Compound, Symmetry, Case, Method, Result
Cu2MnSiTe4, I-42m, -, r2SCAN meta-GGA, mass per unit volume 5.49 g/cm3; energy relative to competing phases 21 meV/atom; energy of cohesion 3.33 eV/atom
Ag2MnGeTe4, I-4, -, r2SCAN meta-GGA, mass per unit volume 5.65 g/cm3; energy relative to competing phases -3 meV/atom; energy of cohesion 2.96 eV/atom
Nb2Au, I4/mmm, -, r2SCAN meta-GGA, mass per unit volume 11.82 g/cm3; energy relative to competing phases 199 meV/atom; energy of cohesion 5.40 eV/atom; total DOS at the Fermi energy 1.08 per eV per atom
Pb7CdSn8Te16, Cm, -, HSEsol, mass per unit volume 7.44 g/cm3; energy relative to competing phases 19 meV/atom
Ga2Ti2O7, P21/c, -, r2SCAN meta-GGA, mass per unit volume 4.18 g/cm3; energy relative to competing phases 97 meV/atom; energy of cohesion 5.84 eV/atom
Ti2C, P42/mnm, -, r2SCAN meta-GGA, mass per unit volume 4.54 g/cm3; energy relative to competing phases 20 meV/atom; energy of cohesion 6.39 eV/atom; total DOS at the Fermi energy 0.62 per eV per atom
Cs2MnF5, P4/mmm, -, r2SCAN+U, mass per unit volume 3.97 g/cm3; energy relative to competing phases -28 meV/atom
MgAl2GeN4, I-42m, -, DFT (PBEsol), mass per unit volume 3.87 g/cm3; energy relative to competing phases 35 meV/atom
SmZn2Al2, I4/mmm, -, r2SCAN meta-GGA, mass per unit volume 5.99 g/cm3; energy relative to competing phases -51 meV/atom; total DOS at the Fermi energy 0.26 per eV per atom
Li3Nb4VO12, P1, -, r2SCAN meta-GGA, mass per unit volume 4.94 g/cm3; energy relative to competing phases 30 meV/atom; energy of cohesion 6.20 eV/atom; total DOS at the Fermi energy 0.18 per eV per atom
Ge12Si52C, Cmm2, spin-unpolarized, r2SCAN meta-GGA, mass per unit volume 2.93 g/cm3; energy of cohesion 4.51 eV/atom
CaZn2O3, Immm, -, r2SCAN meta-GGA, mass per unit volume 5.26 g/cm3; energy relative to competing phases 111 meV/atom; energy of cohesion 4.29 eV/atom
RbBi4Se7, C2/m, -, r2SCAN+rVV10, mass per unit volume 6.27 g/cm3; energy relative to competing phases 24 meV/atom; energy of cohesion 3.06 eV/atom
Zr16Ti16NiGa8C24, P-6m2, spin-unpolarized, r2SCAN meta-GGA, mass per unit volume 5.95 g/cm3; energy of cohesion 6.67 eV/atom; total DOS at the Fermi energy 0.227 per eV per atom
CoSi4, I4/mmm, -, DFT (PBEsol), mass per unit volume 4.11 g/cm3; energy relative to competing phases 57 meV/atom; total DOS at the Fermi energy 0.25 per eV per atom
Ag2PbSeS2, Cmc21, -, r2SCAN+rVV10, mass per unit volume 6.01 g/cm3; energy relative to competing phases 162 meV/atom; energy of cohesion 3.18 eV/atom; total DOS at the Fermi energy 0.02 per eV per atom
UHfN2, R-3m, -, r2SCAN meta-GGA, mass per unit volume 14.11 g/cm3; energy relative to competing phases -43 meV/atom; energy of cohesion 7.14 eV/atom; total DOS at the Fermi energy 0.33 per eV per atom
MgZr4N5, I4/m, -, DFT-LDA, mass per unit volume 6.75 g/cm3; energy relative to competing phases 8 meV/atom; total DOS at the Fermi energy 0.21 per eV per atom
Ti2In2N, R-3m, -, r2SCAN meta-GGA, mass per unit volume 6.92 g/cm3; energy relative to competing phases 74 meV/atom; energy of cohesion 4.69 eV/atom; total DOS at the Fermi energy 0.57 per eV per atom
ZnAlAsSe, R3m, -, r2SCAN meta-GGA, mass per unit volume 4.49 g/cm3; energy relative to competing phases 1 meV/atom; energy of cohesion 3.35 eV/atom
ordered InSe0.75S0.25, P63mc, -, r2SCAN+rVV10, mass per unit volume 5.27 g/cm3; energy relative to competing phases 8 meV/atom; energy of cohesion 3.38 eV/atom
WSiO5, P4/n, -, r2SCAN meta-GGA, mass per unit volume 5.77 g/cm3; energy relative to competing phases 25 meV/atom; energy of cohesion 6.43 eV/atom
CrSn15O32, Fmmm, -, B3LYP, mass per unit volume 6.66 g/cm3; energy relative to competing phases 16 meV/atom
Rh3BiH, Pm-3m, -, r2SCAN meta-GGA, mass per unit volume 13.05 g/cm3; energy relative to competing phases 0 meV/atom; energy of cohesion 4.27 eV/atom; total DOS at the Fermi energy 0.61 per eV per atom
Ba4Mg, I4/mmm, -, r2SCAN meta-GGA, mass per unit volume 3.30 g/cm3; energy of cohesion 2.00 eV/atom; total DOS at the Fermi energy 0.82 per eV per atom
LiMgRhGa, F-43m, -, r2SCAN meta-GGA, mass per unit volume 5.88 g/cm3; energy relative to competing phases -15 meV/atom; energy of cohesion 3.42 eV/atom; total DOS at the Fermi energy 0.38 per eV per atom
HgGa2Se2, R-3m, -, vdW-DF3-opt2, mass per unit volume 6.11 g/cm3; energy relative to competing phases 29 meV/atom
defect chalcopyrite MgGa2Se4, -, -, r2SCAN+rVV10, mass per unit volume 4.53 g/cm3; energy relative to competing phases -8 meV/atom; energy of cohesion 3.59 eV/atom
RbEr(SeO3)Cl2, P21/c, -, r2SCAN meta-GGA, mass per unit volume 3.95 g/cm3; energy relative to competing phases -1 meV/atom
La3Pd2Cu3, Cmcm, -, r2SCAN meta-GGA, mass per unit volume 7.52 g/cm3; energy relative to competing phases 29 meV/atom; energy of cohesion 4.44 eV/atom; total DOS at the Fermi energy 0.63 per eV per atom
NiPd2Te2, P63/mmc, -, r2SCAN+rVV10, mass per unit volume 8.21 g/cm3; energy relative to competing phases 295 meV/atom; energy of cohesion 3.78 eV/atom; total DOS at the Fermi energy 0.55 per eV per atom
LiCu3Ru2O6, C2/m, -, r2SCAN meta-GGA, mass per unit volume 6.20 g/cm3; energy relative to competing phases 15 meV/atom; energy of cohesion 4.63 eV/atom